formula, space group, case, lab value, theory, remark, result
BSe, P-3m1, "sheet, 3 layers", -, HSEsol, -, conduction band minimum below the vacuum level 2.64 eV
calcium tungsten oxide (Ca₂WO₅), C2, "Sc substitutional on Ca, on 1 of 8 sublattice sites", -, r2SCAN, -, unit-cell parameter a 10.80 Å; cell length b 4.019 Å; lattice constant c 6.497 Å; mean dopant–neighbour distance over the 5 closest atoms 2.091 Å; change in average atomic volume -2.977 %
Zn6Se5Te, P31m, "neutral Zn vacancy (site 2 of 3), 36-atom cell, from the pure elements", -, r2SCAN, -, formation enthalpy 3.48 eV
RhNiAl₂ intermetallic, Fm3̄m, "(110) surface, 8.3 Å slab", -, r2SCAN, -, surface energy σ 1.65 J/m^2
CsRb4Br5, I4/mmm, -, -, PET-OMat-S (machine-learned potential), -, C44 3.97 GPa; Poisson's ratio (Voigt–Reuss–Hill average) 0.281; polycrystalline longitudinal elastic wave velocity v_l 2.462 km/s; v_t (polycrystal) 1.360 km/s; Debye temperature from elastic wave velocities 126.9 K
Ni₇RhPd₂ intermetallic, C2, -, -, HSE06, -, volume per atom 12.7 Å³ per atom
hafnium copper germanide (HfCuGe₂), P4/nmm, -, -, PET-OMat-S (machine-learned potential), -, volume per atom 16.4 Å³ per atom
cristobalite SiO₂, P4₁2₁2, "(101) surface, 8.2 Å slab", SiO2 (phase not stated): electron affinity = 0.9 eV, HISS, -, conduction band minimum below the vacuum level 2.30 eV
α-TeO₂, P4₁2₁2, "(101) surface, 8.1 Å slab", -, r2SCAN, -, conduction band minimum below the vacuum level 3.50 eV
FeRu₄CoAl₆ intermetallic, Amm2, -, -, PET-OMat-S (machine-learned potential), not the ground state, isotropic shear modulus μ (Hill approximation) 85.71 GPa; Hill-averaged Young's modulus 222.2 GPa; maximum phonon frequency at Γ (simulation cell) 353.0 cm^-1; mixing energy relative to Fe₅CoAl₆ and Ru₅CoAl₆ in the Cmmm structure -12.03 meV per atom; Poisson's ratio (Voigt–Reuss–Hill average) 0.296; polycrystalline longitudinal elastic wave velocity v_l 6.422 km/s
Au₄AgSn intermetallic, -, "film, in (010) orientation,, ~13 Å thick, indexed on the ordered crystal's axes", -, r2SCAN, doubtful, "near-Fermi-level density of states (DOS, window half-width ≈ 0.2 eV) 0.245 states/eV per atom"
Cu4ZnCdGe2Te8, C2, -, -, SCAN0, doubtful: it includes the strain energy of another functional's geometry, mixing energy relative to Cu₂CdGeTe₄ and Cu₂ZnGeTe₄ in the C2 structure 2.688 meV per atom